Calculated properties

compound, space group, experiment, functional, result
Ir2Zn2B, Cmcm, -, r²SCAN, reflectivity (450 nm) 43 %; reflectivity (550 nm) 46 %; reflectivity (633 nm) 47 %; reflectivity (650 nm) 47 %
AgSb(PO4)2, "P-3, trigonal", -, r2SCAN shifted to the HSE06 gap, refractive index in the long-wavelength limit 1.73; electronic dielectric constant 3.00; n at 589 nm 1.75; optical birefringence (λ → ∞) 0.058; 589 nm birefringence 0.064; Abbe number 49
HgGaI, "P3m1, trigonal", -, r2SCAN+rVV10, calculated band gap including spin-orbit coupling 0.00 eV
Cr3Sb(PO4)4, Pm, -, HSE, calculated minimum direct energy gap 2.66 eV; calculated band gap including spin-orbit coupling 2.58 eV
BaGa2GeSe6, "P1, triclinic", "BaGa2GeSe6 (trigonal, R3): density = 5.201 g/cm³ (X-ray density)", r2SCAN+rVV10, G 16.2 GPa; modulus of elasticity 41.9 GPa; Poisson's ratio ν 0.29; ρ_calc 5.15 g/cc; bulk modulus of elasticity 33.5 GPa; elastic anisotropy (universal index) 2.0
Hf4Cu2S, "C2/m, monoclinic", -, r²SCAN, width of the photon-energy range with hyperbolic dispersion 0.00 eV; average interband ε₂ between 800 and 2500 nm 37
Tl3AgCr4O14, C2/c, -, r²SCAN, energy separation between the two highest valence bands 0.00 eV
C6H3KN2O4, "Cc, monoclinic", -, r2SCAN+rVV10, bulk modulus B 32 GPa
Sn4As3, "R-3m, rhombohedral", -, r2SCAN+rVV10, ρλ along the worst axis 29.6 ×10⁻¹⁶ Ω m²
Li3Sc(BO3)2, P21/c, -, r²SCAN, elastic stiffness C46 4.1 GPa
AuSn, "Fddd, orthorhombic", -, r²SCAN, reflectivity (450 nm) 79 %; reflectivity (550 nm) 80 %; reflectivity (633 nm) 79 %; reflectivity (650 nm) 79 %
K2CaTa2O7, "I4/mmm, tetragonal", -, r²SCAN, average Bader charge of K 0.85 e; average Bader charge of Ca 1.66 e; average Bader charge of Ta 3.01 e; average Bader charge of O -1.34 e
FrMgI3, "P63/mmc, hexagonal", -, r2SCAN+rVV10, in-plane (ab) hole effective mass 0.96 m_0; effective mass of holes in the c direction 1.6 m_0
PuO2(O2)·4H2O, "C2/c, monoclinic", -, r2SCAN+rVV10 shifted to the HSE06 gap, refractive index at 589 nm normal to the bc plane 1.63; RI at 589 nm (along b) 1.83; RI at 589 nm (along c) 1.94
Sc2RhPtAl4, Amm2, -, r²SCAN, σ_abs/V for a small spherical nanoparticle in water at λ = 400–700 nm 19 μm²/μm³; σ_abs/V for a small spherical nanoparticle in water at λ = 700–1350 nm 5.6 μm²/μm³
Pr4N2Te3, "Pnma, orthorhombic", -, r2SCAN+rVV10, main component V_zz of the EFG tensor at N -1.36 ×10²¹ V/m²; electric field gradient asymmetry η at the nitrogen nucleus 0.19; magnitude of the N quadrupole coupling constant 0.672 MHz; position of the highest-frequency peak in the nitrogen NQR spectrum 0.536 MHz